DFT results

- [Y(NO3)(H2O)7]2+ in water, capped square antiprismatic, singlet, ligand bound by 2 O; ligand, in any protonation state: nitrate: B3LYP-D4/C-PCM with no outer waters shortest yttrium–ligand oxygen bond distance 2.469 Å, longest bond length from Y to the ligand's O 2.564 Å, shortest bond distance between yttrium and an aqua ligand 2.393 Å, longest Y–water bond distance 2.447 Å
- S at the Σ11 (332)[1-10] symmetric tilt grain boundary in bcc Mo, 1.07 solute atoms per nm²: RPBE (remark: the same calculation in r2SCAN missed its lab check) min. E_seg, E(most stable segregation site) − E(most stable site in bulk Mo) -1.96 eV
- gas-phase dissociative ionization e⁻ + SiH3(hfac) → SiH3⁺ + hfac + 2 e⁻, hfac: hexafluoroacetylacetonato: r2SCAN-D4//ωB97X-D3(BJ) (remark: not checked against measurements) minimum energy thermochemically required for the reaction at 0 K 12.20 eV
- process Al(Me-amd)(CH3)2_ad → Al(Me-amd)(CH3)_ad + CH3_ad on the Al/Ir-terminated IrAl(110) slab, Me-amd: N,N'-dimethylacetamidinate: rev-vdW-DF2 (remark: this method missed its lab check; the barrier may be too low, as DFT didn't follow the whole path) transition-state energy relative to the adsorbed reactant 0.39 eV, ETS relative to the gas-phase reactant -1.59 eV